- W3Si4 (I4/mmm): hybrid DFT (HSE06) near-Fermi-level density of states (DOS, window half-width ≈ 0.4 eV) 0.164 states/eV per atom
- orthorhombic P2 Sc3 (Pnma): r2SCAN+D3(BJ)-ATM near-Fermi-level density of states (DOS, window half-width ≈ 0.4 eV) 0.669 states/eV per atom
- orthorhombic Ag1 Ni1 Pt4 Rh3 (Fmm2): DFT (r2SCAN) near-Fermi-level density of states (DOS, window half-width ≈ 0.4 eV) 1.083 states/eV per atom, electron spin polarization in an energy window around EF -30.56 %, largest on-site spin moment 1.105 μ_B, mixing enthalpy with respect to Fmm2 AgRh3Pt5 and Fmm2 AgRh3Ni5 -30.99 meV atom⁻¹
- hexagonal B1 Mn6 Si2 (P-62m): SOGGA near-Fermi-level density of states (DOS, window half-width ≈ 0.4 eV) 0.947 states/eV per atom, electron spin polarization in an energy window around EF 39.01 %, largest on-site spin moment 1.985 μ_B